Within GGA-PBEsol, CaHfAsBr in No. 25 (in the unit cell of CaTiAsBr) is found to have a mean distance to the nearest neighbour of 2.678 Å and a mean distance from the Hf site to its 6 nearest neighbours of 2.828 Å.
Within HSE06@PBE, La3AgGeS7 in P63 is found to have a calculated smallest direct gap of 3.582 eV. Experiment gives it a band gap of 2.5 eV (hexagonal).
MgSc in Pm-3m was studied in PET-OMAD-S (machine-learned potential) (remark: without LO-TO splitting), where its top optical phonon equals 258 cm⁻¹.
Mg2AgCd in No. 225 (at a pressure of 4 GPa) was studied in PET-MAD-S 1.6 (machine-learned potential), where its volume equals 18.0 Å³ per atom.
Within PET-OMat-S (machine-learned potential), MnNiGaSn in No. 216 (remark: without LO-TO splitting) is found to have a top optical phonon of 167 cm⁻¹.
Within SevenNet-0 (machine-learned potential), Cs6OI4 in No. 167 is found to have an energy of formation of -1.51 eV per atom.
CsSr2AsCl2 in P-6m2 (+0.75% shear strain between [0001] and [1-100]) was studied in GW (G₀W₀@PBE), where its calculated smallest direct gap equals 1.078 eV.
IrNiCu in No. 156 was studied in PET-OMat-S (machine-learned potential), where its shear modulus (Hill average) equals 95.87 GPa, its Young's modulus (Hill average) equals 249.9 GPa, its elastic constant C11 equals 392.8 GPa, its elastic constant C12 equals 156.0 GPa, its elastic constant C13 equals 122.9 GPa and its elastic constant C33 equals 331.4 GPa.
A nanosheet of ordered PtSe0.25S1.75 was studied in GGA-PBE, where its hole mass (harmonic mean over directions) equals 0.766 m_e.
Within EAM (force field), Au5Ag2 in No. 166 (+0.75% isotropic strain within the (0001) plane) is found to have a volume of 17.0 Å³ per atom.
BaSrIrO4 in No. 107 (applied [100]–[001] shear of +1.5%) was studied in PET-OMAD-S (machine-learned potential), where its energy relative to the unstrained cell equals 0.470 meV/atom and its shear stress equals 0.724 GPa.
MgSn3O4 in No. 38 was studied in r2SCAN meta-GGA, where its mean electron mass equals 0.30 electron masses.
Sr2HfSnO6 in C2/m (at 1.5 GPa) was studied in HSE06@PBE, where its calculated smallest direct gap equals 5.777 eV.
Within GGA-PBE, CoCuSbP in No. 156 (+2% isotropic strain within the (11-20) plane) is found to have a volume of 16.3 Å³ per atom.
Within GGA-PBE, SrMg2N2 in No. 164 is found to have a bulk modulus of 93 GPa.
ordered In0.75Ga0.25Sb in No. 6 was studied in PBEsol+D3(BJ) (remark: doubtful: it includes the strain energy of another functional's geometry), where its energy of formation equals 0.04 eV per atom.
Within GGA-PBE, Mn19Fe4C6 in No. 44 is found to have a largest spin moment on one atom of 2.570 μB.
Cd3B2Pb3C2 in No. 187 was studied in GGA-PBE, where its volume equals 20.0 Å³ per atom.
Y6ScInN8 in No. 12 (uniaxial strain ε = +1.5% along [001]) was studied in GGA-PBE, where its mean electron mass equals 0.26 electron masses.
Within HSE06 hybrid DFT, ordered W0.25Mo0.75Te2 in No. 187 is found to have a calculated smallest direct gap of 1.288 eV.
Within GGA-PBE, Hf6Co8Pd7Ga8 in No. 160 is found to have a largest spin moment on one atom of 0.890 μB.
SiGa in No. 119 was studied in r2SCAN meta-GGA, where its energy of formation equals 0.36 eV per atom.
Within LAK, Mn2SSe in P-6m2 (+2% uniaxial strain along [1-100]) is found to have a net moment of 0.00 μB per atom.
Within PET-MAD-S 1.6 (machine-learned potential), ordered Ta0.75Nb0.25C in No. 139 is found to have a volume of 11.1 Å³ per atom.